a-InGaZnO4 model prepared by cooling at 3 K/ps, O atom (bonded to 1 Ga and 2 Zn; 3.42 Å from the defect) at interstitial H (charge +1; as a hydroxyl; nearest metals Zn at 2.3 Å, Ga at 2.4 Å, In at 2.5 Å, In at 2.8 Å and Zn at 3.0 Å)
functional: HSE06 on r2SCAN geometries
remark: such values missed their lab check; a learned potential made the glass; includes a lasting rearrangement of the glass
quadrupole coupling C_Q of ¹⁷O: 3.49 MHz

HCOOH* → HCO* + OH* on W(110)
functional: rev-vdW-DF2
remark: not checked against measurements
reaction energy (each species adsorbed separately): -1.48 eV

HfO2 (Pca2₁) doped with Sn at 18.8% of the cation sublattice, fully relaxed, single Hf26Sn6O64 SQS
functional: r2SCAN+rVV10
effective coordination number of Sn: 6.4
mean bond length of Sn: 2.109 Å
effective coordination number of Hf: 6.7
mean bond length of Hf: 2.130 Å
effective coordination number of O: 3.4
mean bond length of O: 2.126 Å

F-doped Σ9 (221)[1-10] symmetric tilt grain boundary of fcc Ir, 0.89 nm² per solute atom
functional: RPBE
remark: only its sign in r2SCAN was checked against measurements
Rice-Wang change in the work of separation per solute atom (negative if embrittling) (solute at its most stable site on either fracture surface): -3.26 eV